First-principles data

r2SCAN+rVV10 run on initially bare Cu(111), after adsorbing 4.6 S per nm², removal of one surface atom as Cu(g), 0.66 nm² cell (remark: not checked against measurements; an upper bound) finished: energy required for removal at the least strongly held site found, any ligands being taken from the surface = 4.72 eV
r2SCAN+rVV10 run on initially bare anatase TiO2(101), after replacing 3.4 O per nm² by 2 Cl each, removal of one surface atom as TiCl4(g), 1.16 nm² cell (remark: not checked against measurements; an upper bound) finished: energy required for removal at the least strongly held site found, any ligands being taken from the surface = 3.03 eV
r2SCAN+rVV10 run on rearranged form of bare C54-TiSi2(001), removal of one surface atom as Ti(g), 1.57 nm² cell (remark: not checked against measurements; an upper bound) finished: energy required for removal at the least strongly held site found, any ligands being taken from the surface = 6.74 eV
HSE06//r2SCAN+rVV10 run on hydroxylated MgO(111) surface (13.1 bridging OH per nm²) after adsorption of 2.2 HF per nm², removal of one surface atom as MgF2(g), 0.92 nm² cell (remark: not checked against measurements; a rebuilt layer, which a real surface needn't reach; an upper bound) finished: energy required for removal at the least strongly held site found, any ligands being taken from the surface = 6.38 eV